First-principles data

La2S5Sn (Pbam, orthorhombic), Mn atom occupying a Sn lattice site, growth conditions most conducive to defect formation / r2SCAN with HSE06 band edges (remark: further charges may be stable) / formation energy with Fermi level at valence band top (charge -1): 1.24 eV